Task: estimate the PBE+D3(BJ) result for BiVP2Br2 [Pm].
Answer: unit-cell parameter a 5.758 Å, length of lattice vector b 3.664 Å, c lattice constant 6.771 Å, volumetric mass density 5.616 g/cc, mean nearest-neighbor separation 2.482 Å and conventional unit-cell parameter β 94.28 degrees

Task: estimate the PBE result for Ti incorporated on the Sc sublattice in scandium tantalate [C2/c, monoclinic] (1 out of 4).
Answer: unit-cell parameter a 6.816 Å, length of lattice vector b 10.86 Å, c lattice constant 4.918 Å, doped-site bond distance d_avg, averaged over the 8 nearest neighbours 2.273 Å and atomic volume change ΔΩ/Ω0 -0.198 %